{"compound": "Mg2Y3CrS8", "space_group": "#166", "system": "neutral Va(Mg), 28-atom cell", "method": "PBEsol", "total spin magnetic moment of the cell [μB]": 4, "highest spin moment of any atom [μB]": 2.697}